Simulation summary

We ran r²SCAN on Au₈Cu₄Sr (space group I4/mmm, No. 139) and found that its Bader volume averaged over Sr sites is 16.6 Å³, its Bader volume averaged over Cu sites is 11.7 Å³ and its Bader volume averaged over Au sites is 19.7 Å³. We ran r²SCAN on AsLaNi₂Sn (space group P4/nmm, No. 129) and found that its Bader volume averaged over La sites is 21.5 Å³, its Bader volume averaged over Ni sites is 15.1 Å³, its Bader volume averaged over Sn sites is 23.4 Å³ and its Bader volume averaged over As sites is 19.3 Å³. We ran r2SCAN+rVV10 on Cl₄HfI₂Rb₂ (space group I4/mmm, No. 139) and found that its Bader volume averaged over Rb sites is 29.7 Å³, its Bader volume averaged over Hf sites is 12.1 Å³, its Bader volume averaged over I sites is 47.0 Å³ and its Bader volume averaged over Cl sites is 33.3 Å³. We ran r2SCAN+rVV10 on Br₁₂Na₂Sn₅ (space group C2/m, No. 12) and found that its Bader volume averaged over Na sites is 9.9 Å³, its Bader volume averaged over Sn sites is 25.2 Å³ and its Bader volume averaged over Br sites is 40.2 Å³. When Ge₃RhSr₃ (space group Cmcm, No. 63) is calculated with r²SCAN, the Bader volume averaged over Sr sites is 20.3 Å³, the Bader volume averaged over Rh sites is 28.1 Å³ and the Bader volume averaged over Ge sites is 29.0 Å³. When Fe₈ScTa₃ (space group R3m, No. 160) is calculated with r²SCAN, the Bader volume averaged over Sc sites is 10.0 Å³, the Bader volume averaged over Ta sites is 15.9 Å³ and the Bader volume averaged over Fe sites is 13.2 Å³. We ran r²SCAN on Al₂LaPtRh (space group P4/nmm, No. 129) and found that its Bader volume averaged over La sites is 21.0 Å³, its Bader volume averaged over Rh sites is 24.8 Å³, its Bader volume averaged over Pt sites is 34.5 Å³ and its Bader volume averaged over Al sites is 7.6 Å³. When Ca4Al2N (space group I41/amd) is calculated with r²SCAN, the Bader volume averaged over Ca sites is 15.3 Å³, the Bader volume averaged over Al sites is 43.0 Å³ and the Bader volume averaged over N sites is 20.0 Å³.